Formula, Symmetry, Case, Method, Result
tetragonal Li3VS4, I-42m, -, "an independent-particle absorption spectrum (r2SCAN+rVV10, shifted to HSE06's gap)", electronic permittivity by independent particles 5.48; long-wave birefringence by independent particles 0.001; long-wave refractive index by independent particles 2.34; Abbe number 5.2; spread of the onset of absorption between polarisations 0.02 eV; theoretical height of the onset of absorption above the band gap 0.18 eV
rhombohedral CaCN2, R-3m, -, r2SCAN+rVV10 with independent particles and HSE06's gap, electronic permittivity by independent particles 3.37; Abbe number 33.4; spread of the onset of absorption between polarisations 0.01 eV; absorption coefficient at 589 nm 0.00 per μm
g-C3N4, P-6m2, -, r2SCAN+rVV10 with independent particles and HSE06's gap, electronic permittivity by independent particles 4.48; Abbe number 20.6; spread of the onset of absorption between polarisations 1.27 eV; limiting solar efficiency of a film 500 nm thick 2.9 %; absorption coefficient at 589 nm 0.00 per μm
cubic CsInBr3, Fm-3m, "gap: HSE06, wavelength: 589, thickness: 500", r2SCAN+rVV10 with independent particles and HSE06's gap, electronic permittivity by independent particles 5.26